Simulation summary

low-density amorphous structure of InGaZnO₄ at 5.53 grams per cubic centimetre, In atom (neighbours O at 2.10, 2.11, 2.17 and 2.24 Å; nearest metal Ga at 2.99 Å; 1.77 Å from the defect) with the most spin in its sphere at an O vacancy (charge +1; the missing O was bonded to 3 In and 1 Ga; nearest metals In at 1.8 Å, Ga at 2.0 Å, In at 2.5 Å, In at 2.6 Å and Zn at 3.2 Å) / HSE06 on r2SCAN geometries (remark: not checked against measurements; a learned potential made the glass; this method's Ga and In couplings were 30 to 70% too small in two measured radicals; the isotropic part lacks core polarization; this form is never the stable one in HSE06) / isotropic ¹¹⁵In hyperfine coupling: 2000 MHz / principal ¹¹⁵In hyperfine value (smallest in size): 1921 MHz / principal ¹¹⁵In hyperfine value (middle in size): 1922 MHz / principal ¹¹⁵In hyperfine value (largest in size): 2156 MHz
amorphous In-Ga-Zn oxide (In:Ga:Zn = 2:1:1), In atom (neighbours O at 2.04, 2.10, 2.11 and 2.18 Å; nearest metal Zn at 2.94 Å; 2.47 Å from the defect) at an O vacancy (charge +1; the missing O was bonded to 3 In and 1 Zn; nearest metals In at 2.1 Å, Zn at 2.2 Å, In at 2.3 Å, In at 2.5 Å and Ga at 3.3 Å) / r2SCAN (remark: not checked against measurements; a learned potential made the glass; it may ionize in a larger cell; this method's Ga and In couplings were 30 to 70% too small in two measured radicals; the isotropic part lacks core polarization; this form is never the stable one in HSE06) / isotropic ¹¹⁵In hyperfine coupling: 310 MHz / principal ¹¹⁵In hyperfine value (smallest in size): 307 MHz / principal ¹¹⁵In hyperfine value (middle in size): 308 MHz / principal ¹¹⁵In hyperfine value (largest in size): 316 MHz
amorphous In-Ga-Zn oxide (In:Ga:Zn = 3:1:1), In atom (neighbours O at 2.11, 2.15, 2.18 and 2.19 Å; nearest metal Zn at 2.96 Å; 2.11 Å from the defect) at an O vacancy holding one H (charge 0; as H on metal; the missing O was bonded to 3 In; nearest metals In at 1.9 Å, In at 2.1 Å, In at 2.5 Å, Zn at 2.6 Å and In at 3.6 Å) / LAK on r2SCAN geometries (remark: not checked against measurements; a learned potential made the glass; the isotropic part lacks core polarization; this form is never the stable one in HSE06) / isotropic ¹¹⁵In hyperfine coupling: 1675 MHz / principal ¹¹⁵In hyperfine value (smallest in size): 1599 MHz / principal ¹¹⁵In hyperfine value (middle in size): 1602 MHz / principal ¹¹⁵In hyperfine value (largest in size): 1823 MHz
a-InGaZnO (In:Ga:Zn = 2:1:3), In atom (neighbours O at 2.07, 2.09, 2.16 and 2.51 Å; nearest metal Ga at 2.96 Å; 2.2 Å from the defect) at an O vacancy holding one H (charge 0; as H on metal; the missing O was bonded to 2 In, 1 Ga and 1 Zn; nearest metals Zn at 2.1 Å, In at 2.2 Å, In at 2.2 Å, Ga at 2.2 Å and Zn at 3.4 Å) / LAK on r2SCAN geometries (remark: not checked against measurements; a learned potential made the glass; the isotropic part lacks core polarization; this form is never the stable one in HSE06) / isotropic ¹¹⁵In hyperfine coupling: 1309 MHz / principal ¹¹⁵In hyperfine value (smallest in size): 1230 MHz / principal ¹¹⁵In hyperfine value (middle in size): 1237 MHz / principal ¹¹⁵In hyperfine value (largest in size): 1460 MHz
a-InGaZnO (In:Ga:Zn = 5:1:3), In atom (neighbours O at 2.07, 2.07, 2.09 and 2.17 Å; nearest metal Zn at 3.00 Å; 1.93 Å from the defect) at an O vacancy (charge +1; the missing O was bonded to 4 In; nearest metals In at 1.9 Å, In at 2.1 Å, In at 2.1 Å, In at 2.5 Å and Zn at 3.2 Å) / LAK on r2SCAN geometries (remark: not checked against measurements; a learned potential made the glass; the structure isn't a minimum in HSE06; it may ionize in a larger cell; the isotropic part lacks core polarization; this form is never the stable one in HSE06) / isotropic ¹¹⁵In hyperfine coupling: 755 MHz / principal ¹¹⁵In hyperfine value (smallest in size): 719 MHz / principal ¹¹⁵In hyperfine value (middle in size): 722 MHz / principal ¹¹⁵In hyperfine value (largest in size): 823 MHz
amorphous In-Ga-Zn oxide (In:Ga:Zn = 2:1:2), In atom (neighbours O at 2.08, 2.09, 2.13, 2.27 and 2.33 Å; nearest metal Zn at 2.93 Å; 2.43 Å from the defect) at an O vacancy (charge +1; the missing O was bonded to 3 In and 1 Ga; nearest metals Ga at 1.8 Å, In at 2.4 Å, In at 2.4 Å, In at 2.5 Å and Ga at 3.6 Å) / HSE06 on r2SCAN geometries (remark: not checked against measurements; a learned potential made the glass; this method's Ga and In couplings were 30 to 70% too small in two measured radicals; the isotropic part lacks core polarization; this form is never the stable one in HSE06) / isotropic ¹¹⁵In hyperfine coupling: 54.5 MHz / principal ¹¹⁵In hyperfine value (smallest in size): 46.5 MHz / principal ¹¹⁵In hyperfine value (middle in size): 47.7 MHz / principal ¹¹⁵In hyperfine value (largest in size): 69.2 MHz
a-InGaZnO (In:Ga:Zn = 1:1:2), In atom (neighbours O at 2.12, 2.14, 2.22, 2.28 and 2.32 Å; nearest metal Zn at 2.93 Å; 2.12 Å from the defect) with the most spin in its sphere at an O vacancy (charge +1; the missing O was bonded to 2 In and 2 Zn; nearest metals Zn at 2.0 Å, In at 2.1 Å, In at 2.3 Å, Zn at 2.5 Å and In at 3.2 Å) / HSE06 on r2SCAN geometries (remark: not checked against measurements; a learned potential made the glass; this method's Ga and In couplings were 30 to 70% too small in two measured radicals; the isotropic part lacks core polarization; this form is never the stable one in HSE06) / isotropic ¹¹⁵In hyperfine coupling: 1875 MHz / principal ¹¹⁵In hyperfine value (smallest in size): 1828 MHz / principal ¹¹⁵In hyperfine value (middle in size): 1828 MHz / principal ¹¹⁵In hyperfine value (largest in size): 1969 MHz
amorphous In-Ga oxide (In:Ga = 3:1), In atom (neighbours O at 2.05, 2.12, 2.13, 2.14 and 2.20 Å; nearest metal In at 3.12 Å; 2.82 Å from the defect) at an O vacancy (charge +1; the missing O was bonded to 3 In; nearest metals In at 2.1 Å, In at 2.3 Å, In at 2.4 Å, In at 2.8 Å and Ga at 3.7 Å) / r2SCAN (remark: not checked against measurements; a learned potential made the glass; it may ionize in a larger cell; this method's Ga and In couplings were 30 to 70% too small in two measured radicals; the isotropic part lacks core polarization; this form is never the stable one in HSE06) / isotropic ¹¹⁵In hyperfine coupling: 168 MHz / principal ¹¹⁵In hyperfine value (smallest in size): 165 MHz / principal ¹¹⁵In hyperfine value (middle in size): 166 MHz / principal ¹¹⁵In hyperfine value (largest in size): 173 MHz